{"compound": "Rb3LaSb2O8", "space_group": "No. 164", "method": "r2SCAN", "m_e* [m_0]": 0.57}
{"compound": "Ba8In2Al", "space_group": "No. 71", "method": "r2SCAN", "indium site moment [μB]": -0.06, "aluminum site moment [μB]": -0.04}